Computed values

BaIrGe3 (I4mm), Si substituting for Ge (4-fold site), 1 in 15 | PET-OMat-S (machine-learned potential) | substitution energy: 0.0 eV
K2NbSnO6 (Fm-3m, No. 225), Pb-on-Sn substitution, 1-in-4 replacement | DFT (r2SCAN) | substitution energy: 3.0 eV
Pd3Bi (Pmma), P substituting for Bi (site 2 of 2), 1 in 8 | DFT (r2SCAN) | substitution energy: 0.4 eV
NbMo2CrN4 (P3m1, No. 156), B-on-N substitution (next to 6 Mo), 1-in-16 replacement | DFT (r2SCAN) | substitution energy: 0.4 eV
Hf3Zn3N (Fd-3m, No. 227), Fe-on-Zn substitution (6-fold site), 1-in-12 replacement | SevenNet-0 (machine-learned potential) | substitution energy: 0.5 eV
Pt7Cu (Fm-3m, No. 225), Cd-on-Cu substitution, 1-in-4 replacement | hybrid DFT (HSE06) | substitution energy: -0.6 eV
MgIrCuAl (F-43m), Pd substituting for Ir, 1 in 8 | SCAN (remark: doubtful: it includes the strain energy of another functional's geometry) | substitution energy: 0.0 eV
ordered Ti5Ge1.5Si1.5 (Amm2, No. 38), As-on-Si substitution (site 2 of 2), 1-in-6 replacement | r2SCAN+SOC (remark: doubtful: it includes the strain energy of another functional's geometry) | substitution energy: -0.6 eV